Calculated properties

With r²SCAN+rVV10, we obtain for As2Li2Mg (space group #36) a bulk modulus of 44 GPa.
With r²SCAN+rVV10, we obtain for La2V5Sb3 (space group P4mm) a density of 6.66 g/cm³, an energy above competing phases of 364 meV/atom, a cohesive energy of 4.52 eV/atom and a states at Fermi level of 0.56 per eV per atom.
Calculations on FeLa2Te4 (space group #55) with r²SCAN+rVV10 yield a volume of 32 Å³/atom.
Calculations on Cu2SiY (space group #194) with the learned potential PET-MAD, at its own relaxed structure and not DFT's yield a volume in a learned potential, at its own relaxed structure of 15.72 Å³ per atom, a formation energy in a learned potential, at its own relaxed structures of -0.387 eV per atom and an energy above rivals in a learned potential, at its own relaxed structures of 174 meV per atom.